Simulation summary

We ran r²SCAN on the (101̄1) surface of Ca₄S₃ (calcium sulfide) [R3̄m] (slab thickness = 10.2 Å) and found that its mean nearest-neighbor separation is 2.699 angstrom, its height difference between the highest and lowest nuclei in the film is 9.764 angstrom and its shortest interatomic distance is 2.565 angstrom.
We ran HSE06 on a Cu₂SiS₃(110) slab [Cmc2₁] (slab thickness = 16.3 Å) and found that its mean nearest-neighbor separation is 2.160 angstrom, its height difference between the highest and lowest nuclei in the film is 15.26 angstrom and its shortest interatomic distance is 2.043 angstrom.
We ran r²SCAN on the (001) surface of Pd₆NiIn₅ intermetallic [Immm] (slab thickness = 6.5 Å) and found that its mean nearest-neighbor separation is 2.716 angstrom, its height difference between the highest and lowest nuclei in the film is 4.787 angstrom and its shortest interatomic distance is 2.646 angstrom.
When the (111) surface of Ni₆In₂C (nickel indium carbide) [Fm3̄m] (slab thickness = 17.3 Å) is calculated with r²SCAN, the mean nearest-neighbor separation is 2.059 angstrom, the height difference between the highest and lowest nuclei in the film is 15.88 angstrom and the shortest interatomic distance is 1.851 angstrom.
When the (101̄1) surface of IrCo intermetallic [R3̄m] (slab thickness = 4.5 Å) is calculated with PBEsol, the mean nearest-neighbor separation is 2.441 angstrom, the height difference between the highest and lowest nuclei in the film is 3.658 angstrom and the shortest interatomic distance is 2.379 angstrom.
When an ordered In₀.₂₅Ga₀.₂₅Al₀.₅P₀.₅Sb₀.₅(010) slab [Cm] (slab thickness = 8.3 Å) is calculated with r²SCAN, the mean nearest-neighbor separation is 2.449 angstrom, the height difference between the highest and lowest nuclei in the film is 7.384 angstrom and the shortest interatomic distance is 2.305 angstrom.
When the (001) surface of PtNi₂ intermetallic [I4₁/amd] (slab thickness = 16.5 Å) is calculated with PBEsol, the mean nearest-neighbor separation is 2.512 angstrom, the height difference between the highest and lowest nuclei in the film is 14.53 angstrom and the shortest interatomic distance is 2.457 angstrom.
When an isolated sheet of MgSn₃O₄ (magnesium tin oxide) [I4mm] (1L) is calculated with rev-vdW-DF2, the mean nearest-neighbor separation is 2.151 angstrom, the vertical distance between the top and bottom atoms is 7.022 angstrom and the lattice parameter along the a axis is 3.873 angstrom.
We ran PBEsol on the (100) surface of LaSc2Rh9 [C2/m] (8.4 Å film) and found that its mean nearest-neighbor separation is 2.590 angstrom, its height difference between the highest and lowest nuclei in the film is 6.655 angstrom and its shortest interatomic distance is 2.471 angstrom.
We ran r²SCAN on the (110) surface of MgHfZrPd intermetallic [P4mm] (slab thickness = 13.8 Å) and found that its mean nearest-neighbor separation is 2.820 angstrom, its height difference between the highest and lowest nuclei in the film is 11.70 angstrom and its shortest interatomic distance is 2.695 angstrom.
When the (112̄0) surface of CoNiCu₂ intermetallic [P3m1] (slab thickness = 6.2 Å) is calculated with PBEsol, the mean nearest-neighbor separation is 2.385 angstrom, the height difference between the highest and lowest nuclei in the film is 4.912 angstrom and the shortest interatomic distance is 2.288 angstrom.
When the (0001) surface of Mn₃Sn intermetallic [P6₃/mmc] (slab thickness = 8.5 Å) is calculated with PBEsol, the mean nearest-neighbor separation is 2.522 angstrom, the height difference between the highest and lowest nuclei in the film is 6.942 angstrom and the shortest interatomic distance is 2.434 angstrom.